DFT results

Compound	System	Method	Remark	Result
sublimation Sn3(Me)6S3(s) → Sn3(Me)6S3(g)	molecular crystal, space group P21/c, 8 formula units per primitive cell	r²SCAN+rVV10//rev-vdW-DF2	the same calculation in rev-vdW-DF2 missed its lab check on differences between like compounds	sublimation energy excluding zero-point and thermal contributions 119.7 kJ mol⁻¹; estimated sublimation enthalpy ΔH_sub at 298 K (static ΔE_sub − 2RT) 114.8 kJ mol⁻¹
the sublimation 1/2 Ti2(OiPr)4Cl4(s) → TiC6Cl2H14O2(g)	molecular crystal, space group P21/c, 2 formula units per primitive cell	rev-vdW-DF2	this method missed its lab check on differences between like compounds; this functional's sublimation energies depend on the pseudopotentials	sublimation energy excluding zero-point and thermal contributions 109.3 kJ mol⁻¹; solid-to-gas enthalpy change at 298 K 104.1 kJ mol⁻¹
the sublimation Co2(CO)8(s) → Co2(CO)8(g)	molecular crystal, space group P21/m, 4 formula units per primitive cell	r²SCAN+rVV10//rev-vdW-DF2	the same calculation in rev-vdW-DF2 missed its lab check on differences between like compounds	sublimation energy excluding zero-point and thermal contributions 103.0 kJ mol⁻¹; solid-to-gas enthalpy change at 298 K 98.1 kJ mol⁻¹
sublimation 1/2 Ga2(OSiMe3)2H4(s) → GaC3H11OSi(g)	molecular crystal, space group C2/c, 2 formula units per primitive cell, hypothetical packing copied from the Al analogue	r²SCAN-D4//rev-vdW-DF2	the same calculation in rev-vdW-DF2 missed its lab check on differences between like compounds	sublimation energy excluding zero-point and thermal contributions 142.7 kJ mol⁻¹; estimated sublimation enthalpy ΔH_sub at 298 K (static ΔE_sub − 2RT) 137.7 kJ mol⁻¹
solid Ti(C5Me5)(C5H12NO)(Me)2 (C5H12NO has SMILES CN([O-])C(C)(C)C)	molecular crystal, space group P21/c, 4 formula units per primitive cell	PBE0-D4//rev-vdW-DF2	the same calculation in rev-vdW-DF2 missed its lab check on differences between like compounds	sublimation energy excluding zero-point and thermal contributions 97.1 kJ mol⁻¹; estimated sublimation enthalpy ΔH_sub at 298 K (static ΔE_sub − 2RT) 92.1 kJ mol⁻¹; D4 contribution to ΔE_sub (static) 109.3 kJ mol⁻¹
the sublimation Zr2(acac)2(OiPr)6(s) → Zr2(acac)2(OiPr)6(g)	molecular crystal, space group P-1, 1 formula unit per primitive cell	rev-vdW-DF2	this method missed its lab check on differences between like compounds; the volume may be wrong, to judge by measurements; this functional's sublimation energies depend on the pseudopotentials	sublimation energy excluding zero-point and thermal contributions 165.5 kJ mol⁻¹; solid-to-gas enthalpy change at 298 K 163.7 kJ mol⁻¹; negative of the intermolecular contribution to the lattice energy (−U_inter) 172.6 kJ mol⁻¹; molecular relaxation energy (gas-phase minimum minus isolated molecule at its crystal geometry) -7.1 kJ mol⁻¹
solid Sn(iPr-amd)2	molecular crystal, space group Pbca, 8 formula units per primitive cell	PBE0-D4//rev-vdW-DF2	the same calculation in rev-vdW-DF2 missed its lab check on differences between like compounds	sublimation energy excluding zero-point and thermal contributions 107.6 kJ mol⁻¹; solid-to-gas enthalpy change at 298 K 103.6 kJ mol⁻¹; D4 contribution to ΔE_sub (static) 125.5 kJ mol⁻¹
solid Hf(C17H33N2Si2)(Me) (C17H33N2Si2 has SMILES CC(C)(C)[N-][Si](C)(C)c1cc[c-]([Si](C)(C)[N-]C(C)(C)C)c1)	molecular crystal, space group P21/c, 4 formula units per primitive cell, hypothetical packing copied from the Zr analogue	PBE0-D4//rev-vdW-DF2	the same calculation in rev-vdW-DF2 missed its lab check on differences between like compounds	sublimation energy excluding zero-point and thermal contributions 103.1 kJ mol⁻¹; estimated sublimation enthalpy ΔH_sub at 298 K (static ΔE_sub − 2RT) 98.2 kJ mol⁻¹; D4 contribution to ΔE_sub (static) 122.2 kJ mol⁻¹
solid Zr(C7H13N2)2(NMe2)2 (C7H13N2 has SMILES CN=C(C)C=C(C)[N-]C)	molecular crystal, space group P21/c, 4 formula units per primitive cell	r²SCAN-D4//rev-vdW-DF2	the same calculation in rev-vdW-DF2 missed its lab check on differences between like compounds	sublimation energy excluding zero-point and thermal contributions 121.5 kJ mol⁻¹; estimated sublimation enthalpy ΔH_sub at 298 K (static ΔE_sub − 2RT) 116.5 kJ mol⁻¹; D4 contribution to ΔE_sub (static) 85.0 kJ mol⁻¹
sublimation Zn4(dmae)4(Me)4(s) → Zn4(dmae)4(Me)4(g)	molecular crystal, space group P42/n, 2 formula units per primitive cell	PBE0-D4//rev-vdW-DF2	the same calculation in rev-vdW-DF2 missed its lab check on differences between like compounds	sublimation energy excluding zero-point and thermal contributions 132.4 kJ mol⁻¹; solid-to-gas enthalpy change at 298 K 129.7 kJ mol⁻¹; D4 contribution to ΔE_sub (static) 141.6 kJ mol⁻¹
solid Er(C11H20NO2)3 (C11H20NO2 has SMILES COCCN=C(C)C=C([O-])C(C)(C)C)	molecular crystal, space group P-1, 2 formula units per primitive cell	r²SCAN-D4//rev-vdW-DF2	the same calculation in rev-vdW-DF2 missed its lab check on differences between like compounds	sublimation energy excluding zero-point and thermal contributions 160.9 kJ mol⁻¹; estimated sublimation enthalpy ΔH_sub at 298 K (static ΔE_sub − 2RT) 156.0 kJ mol⁻¹; D4 contribution to ΔE_sub (static) 119.9 kJ mol⁻¹
sublimation 1/4 Zn4(OCH2tBu)4(Et)4(s) → ZnC7H16O(g)	molecular crystal, space group P42/n, 2 formula units per primitive cell	r²SCAN-D4//rev-vdW-DF2	the same calculation in rev-vdW-DF2 missed its lab check on differences between like compounds	sublimation energy excluding zero-point and thermal contributions 160.0 kJ mol⁻¹; solid-to-gas enthalpy change at 298 K 155.4 kJ mol⁻¹